SevenNet-0 (machine-learned potential) run on La2CrMoO8 (space group C2) finished: wavenumber of the lowest-lying optical phonon at the Brillouin zone centre (negative if imaginary) = 46.74 cm^-1
DFT-r2SCAN run on In2GaAs2P (space group Cm) finished: formation energy from the elements = -0.4 eV atom⁻¹